Q: What does r2SCAN + SOC + Boltzmann transport with a constant mean free path give for YNiAl4 in Cmcm (r2SCAN structure, axes a < c < b) (remark: not checked against measurements)?
A: The transverse orbital magnetoresistance Δρ/ρ (averaged over three axes, with field times mean free path at 100 T nm) is 2.3 %, the transverse orbital magnetoresistance Δρ/ρ (averaged over three axes, with field times mean free path at 1000 T nm) is 50 %, the longitudinal orbital magnetoresistance Δρ/ρ (averaged over three axes, with field times mean free path at 100 T nm) is 1.1 % and the longitudinal orbital magnetoresistance Δρ/ρ (averaged over three axes, with field times mean free path at 1000 T nm) is 19 %.

Task: estimate the r2SCAN-D4//ωB97X-D3(BJ) result for the gas-phase dissociative electron attachment e⁻ + CrO2HEt → CrO2Et + H⁻ (remark: not checked against measurements; the double hybrid and the other functionals disagree).
Answer: thermochemical threshold energy at 0 K 1.65 eV

Task: estimate the RPBE//rev-vdW-DF2 result for the reaction CH3C* → CH3* + C* on Sc/Si-terminated ScSi(010) (axes c < a < b) (remark: not checked against measurements; the program warned about an electronic state).
Answer: reaction energy (each species adsorbed separately) 0.45 eV

Task: estimate the r2SCAN+rVV10 result for Pca2₁ Hf₀.₅Zr₀.₅O₂ with 6.25% Y on cation sites, compensated by vacancies on 1.56% of O sites (ε = -3% (biaxial), (001) film, Hf₁₅Zr₁₅Y₂O₆₃ SQS supercell, uniform P reversal along the tetragonal-mediated path) (remark: not checked against measurements).
Answer: switching barrier 48.3 meV per formula unit, energy of the reversed state relative to the start, with the dopants left in place 20.0 meV per formula unit and spontaneous polarization (half the charge switched along c) 56.9 μC/cm²

Q: What does PBE0-D3(BJ)//ωB97X-D3(BJ) give for the gas-phase dissociative ionization e⁻ + AlCpCl2 → AlCpCl + Cl⁺ + 2 e⁻ (remark: not checked against measurements)?
A: The thermochemical threshold energy at 0 K is 17.70 eV.

Q: What does r2SCAN molecular dynamics give for the recoil ejection of Au from the surface of clean (111) surface of gold (4.587 eV of kinetic energy imparted along the outward normal to the outermost Au, bound to the surface by 9 Au–Au bonds, 0.87 nm² supercell at 0 K, one MD run)?
A: The gain in potential energy (at 252.41 fs) is 3.96 eV and the gain in potential energy (at 330.41 fs) is 4.08 eV.

Q: What does ωB97M-V//ωB97X-D3(BJ) give for the dissociation of an isolated SnHI₃ molecule into SnI₃ and H⁻ upon capture of a free electron (remark: not checked against measurements)?
A: The thermochemical threshold energy at 0 K is 1.93 eV.

Q: What does r2SCAN give for a stack of monoclinic HfO2(010) between Mo(110) electrodes with 5.6 more O per nm² (at interface 2) (remark: one small model of the interface; the same calculation in HSE06 failed its lab check)?
A: The electron barrier from the Fermi level to the oxide's CBM is 1.21 eV.

Task: estimate the transition-state theory on r2SCAN+rVV10 result for the reaction C2H3O2* + H2 → AcOH + H* at a full inhibitor layer of acetic acid (bound by AcOH + OH* → C2H3O2* + H2O; 5.4 per nm²) on amorphous Al2O3 with 7.2 OH per nm² (1.11 nm² cell, gas at 10 Pa) (remark: this method missed its lab check on layers' densities and losses; one patch of a glass that a learned potential made; the reference surface relaxed to a lower form; the slab has a lower form).
Answer: log10 of the reaction probability per collision (250 °C) -16.9

Task: estimate the HSE06+rVV10 on r2SCAN+rVV10 geometries result for single V atom on freestanding pristine monolayer 1H-WSe₂ (remark: the same calculation in r2SCAN+rVV10 missed its lab check; a lower state that displaces an atom of the sheet isn't counted).
Answer: binding energy (at its deepest site, against the free atom, positive if bound) 1.25 eV

Q: What does optB88-vdW//r2SCAN+rVV10 give for the reaction HfCp(NMe2)3 → Hf(C5H5)(NMe2)2* + NMe2* (HfCp(NMe2)3 = (cyclopentadienyl)tris(dimethylamido)hafnium) at a full inhibitor layer of ethanol (bound by EtOH → C2H5O* + ½ H2; 5.7 per nm²) on clean ruthenium (0001) surface (A = 1.57 nm² per cell) (remark: not checked against measurements; a product has no bond to the surface, and might desorb; includes a rearrangement of the surface; the inhibitors move aside, over an unknown barrier)?
A: The reaction energy (from the separated reactants to the adsorbed products) is -1.01 eV.

Task: estimate the HISS result for a Si dangling bond backed by two O and one Si near the SiO₂/Si(110) interface (1.4 Å into the amorphous SiO2 from interface 1, total charge 0, reaction: Si• + H2 → Si-H + H) (remark: one path at one site in one model; the released atom ends up bonded, not free; the same calculation in HSE06 missed its lab check).
Answer: energy of the initial state relative to the neutral dangling bond alone and H2 in the gas 0.13 eV, energy of the transition state relative to the neutral dangling bond alone and H2 in the gas 0.93 eV, energy of the final state relative to the neutral dangling bond alone and H2 in the gas 0.19 eV and reaction energy from separated reactants to separated products 0.63 eV